Calculated properties

1. zinc blende AlSb: DFT-r2SCAN theoretical band gap 1.50 eV; vs observed: band gap 1.62 eV (cubic, 298 K)
2. Ag7NiAl7HfTe16 [P2, No. 3]: HSEsol theoretical band gap 1.22 eV
3. Sc8Ti7N14 [P-1, No. 2]: DFT-r2SCAN theoretical band gap 0.00 eV
4. Ir2SbAsS2 [R3, No. 146]: DFT-HSE06 theoretical band gap 2.26 eV
5. chalcopyrite CuAlTe2: r²SCAN+rVV10 theoretical band gap 1.69 eV; vs observed: band gap 2.06 eV (approximate)
6. RbK3Sc36Zr16O8 [P-6m2, No. 187]: DFT-r2SCAN theoretical band gap 0.00 eV
7. InAlSi2Se4S2 [P1]: HSE06 with spin-orbit coupling theoretical band gap 3.23 eV
8. Ca3MgCdO5 [Cm], start: r²SCAN: GW (G0W0@r²SCAN) theoretical band gap 4.64 eV